formula  system  functional  net spin on the atom (in its Voronoi cell) [electrons]
Si  substitutional Ge impurity next to a Fe interstitial, charge +1, spin 3/2, about Cs symmetry, nucleus: Si with 4 Si at 2.33 to 2.35 Å, 4.8 Å from the atom with the most spin  r2SCAN on HSE06 geometries  0.030